Calculated properties

MgO (P42/mnm, No. 136), -2% uniaxial deformation along [001] by GW (G₀W₀@PBEsol) -> computed band-gap energy 5.71 eV; vs lab value: unstrained MgO (Fm-3m): band gap 7.7 eV (direct, optical)
B2NP (P3m1, No. 156), +0.5% uniaxial deformation along [1-100] by PBEsol -> strain energy 0.280 meV per atom, uniaxial stress (+ tensile, − compressive) 2.146 GPa